amorphous multicomponent oxide with In, Ga and Zn cations in a mole ratio of 1:2:1, O atom (bonded to 1 In, 1 Ga and 2 Zn at 1.90 to 2.21 Å), quenched structure 4, no defects; r²SCAN with semicore states (remark: such values missed their lab check; a learned potential made the glass); ¹⁷O C_Q 2.69 MHz
a-InGaZnO4 at a low density of 5.24 g/cm³, O atom (bonded to 2 In and 1 Zn; 3.98 Å from the defect) at an O vacancy holding one H (charge +1; as H on metal; the missing O was bonded to 2 Ga and 1 Zn; nearest metals Ga at 1.7 Å, Ga at 1.8 Å, Zn at 3.4 Å, Ga at 3.9 Å and In at 3.9 Å); DFT-r2SCAN (remark: such values missed their lab check; a learned potential made the glass); ¹⁷O C_Q 5.36 MHz; asymmetry parameter of the nuclear quadrupole interaction 0.86